Computed values

According to RPBE//rev-vdW-DF2, the decomposition of surface-bound CH3CH(CH3)C(CH3)CH3 to surface-bound CH3C(CH3)C(CH3)CH3 and hydrogen adatom on Ru(10-15) has a forward activation barrier from the adsorbed reactant of 0.07 eV.

According to RPBE//rev-vdW-DF2, the decomposition of surface-bound MoCl4 to surface-bound MoCl3 and chlorine adatom on Mo(321) (remark: it probably has a faster way to split; a reactant or product has no intact minimum; further bonds break past the saddle) has a forward activation barrier from the adsorbed reactant of 0.13 eV and an apparent activation barrier, referenced to the gas-phase reactant of -3.73 eV.

According to rev-vdW-DF2, the reaction CCHCO* → CHC* + CO* on Rh(211) (remark: this method missed its lab check) has a forward activation barrier from the adsorbed reactant of 0.41 eV.